Simulation summary

We ran MACE-MPA-0 (machine-learned potential) on CoVMn14 (space group P4/mmm) and found that its wavenumber of the lowest-lying optical phonon at the Brillouin zone centre (negative if imaginary) is -35.05 cm⁻¹.

We ran rMS-RPBEl on Al3Cu2Eu (space group P6/mmm) and found that its net magnetic moment μ is 1.1 Bohr magnetons per atom.

We ran r²SCAN on Cr5Ta3 (space group Cmmm) and found that its calculated bandgap energy is 0.0 eV.

When In2CuAg2Ni (space group P3m1) is calculated with r²SCAN, the lattice parameter along the a axis is 4.510 Å, the c-axis lattice parameter is 5.618 Å, the density is 9.525 g/cm3 and the mean NN distance is 2.688 Å.